Ba₂Si (dibarium silicide) in Pnma, No. 62, potassium incorporated on the barium sublattice, multiplicity 4, Wyckoff letter c, fractional position 0.02, 0.25, 0.17 / DD-RSH-CAM / acceptor level (-/0) above Ev 0.00 eV / acceptor level (-/0) below Ec 0.18 eV
ZrO2 in P42/nmc, interstitial Zn / DD-RSH-CAM (remark: further charges may be stable) / transition level (0/2+) above Ev 5.66 eV / transition level (0/2+) below Ec 1.00 eV
Y₃GaS₆ in Cmc2₁, No. 36, nitrogen incorporated on the sulfur sublattice, Wyckoff position 8b at (0.16, 0.23, 0.8) / HSE06 hybrid DFT / transition level (-/+) above Ev 0.88 eV / transition level (-/+) below Ec 2.22 eV
perovskite calcium tin oxide, vacancy on the tin sublattice / r²SCAN with HSE06 band edges / transition level (4-/3-) above Ev 2.51 eV / transition level (4-/3-) below Ec 1.68 eV
hexagonal gallium(III) nitride, interstitial tungsten / HSE06 hybrid DFT (remark: further charges may be stable) / double donor level (+/2+) above Ev 2.79 eV / double donor level (+/2+) below Ec 0.41 eV
MgZn3O4 in Cm, N on O's site, site 2a at 0.31 0 0.3 / r²SCAN with HSE06 band edges / donor level (0/+) above Ev 0.89 eV / donor level (0/+) below Ec 2.19 eV / acceptor level (-/0) above Ev 1.83 eV / acceptor level (-/0) below Ec 1.24 eV
BaAgSF in P4/nmm, No. 129, potassium incorporated on the barium sublattice / HSE06 hybrid DFT / acceptor level (-/0) above Ev 0.07 eV / acceptor level (-/0) below Ec 2.45 eV
LaTa₃O₉ in Pnma, No. 62, manganese incorporated on the tantalum sublattice, position 4a, x/a = 0, y/b = 0, z/c = 0 / r²SCAN with HSE06 band edges (remark: further charges may be stable) / acceptor level (-/0) above Ev 0.60 eV / acceptor level (-/0) below Ec 3.69 eV / double acceptor level (2-/-) above Ev 2.76 eV / double acceptor level (2-/-) below Ec 1.54 eV / triple acceptor level (3-/2-) above Ev 3.59 eV / triple acceptor level (3-/2-) below Ec 0.70 eV
hexagonal lanthanum(III) oxide, tantalum incorporated on the lanthanum sublattice / r²SCAN with HSE06 band edges (remark: further charges may be stable) / triple acceptor level (3-/2-) above Ev 4.74 eV / triple acceptor level (3-/2-) below Ec 0.54 eV / transition level (4-/3-) above Ev 4.81 eV / transition level (4-/3-) below Ec 0.48 eV
InSiTe₃ in P3̄1m, No. 162, fluorine incorporated on the tellurium sublattice / r²SCAN+rVV10 with HSE06 band edges (remark: further charges may be stable) / donor level (0/+) above Ev 0.94 eV / donor level (0/+) below Ec 0.02 eV
Ag₂GeTe₂S in Cmc2₁, No. 36, nitrogen incorporated on the tellurium sublattice / r²SCAN+rVV10 with HSE06 band edges / acceptor level (-/0) above Ev 0.05 eV / acceptor level (-/0) below Ec 0.63 eV
La2Cu2O2TeS in P4mm, N on S's site / r²SCAN with HSE06 band edges (remark: further charges may be stable) / acceptor level (-/0) above Ev 0.41 eV / acceptor level (-/0) below Ec 1.89 eV
beta-gallia in C2/m, No. 12, interstitial chlorine / HSE06 hybrid DFT / transition level (-/+) above Ev 2.84 eV / transition level (-/+) below Ec 1.37 eV
RuSi4P4 in P1, S on P's site, site 1a at 0.16 0.02 0.32 / DD-RSH-CAM / transition level (-/+) above Ev 1.81 eV / transition level (-/+) below Ec 0.28 eV
InAlSb2 in I-42d, C on Sb's site / HSE06 hybrid DFT / acceptor level (-/0) above Ev 0.03 eV / acceptor level (-/0) below Ec 1.30 eV
alpha-quartz-type boron arsenate, arsenic self-interstitial / r²SCAN with HSE06 band edges (remark: further charges may be stable) / triple donor level (2+/3+) above Ev 2.61 eV / triple donor level (2+/3+) below Ec 3.95 eV / double donor level (+/2+) above Ev 2.70 eV / double donor level (+/2+) below Ec 3.87 eV / transition level (-/+) above Ev 3.41 eV / transition level (-/+) below Ec 3.15 eV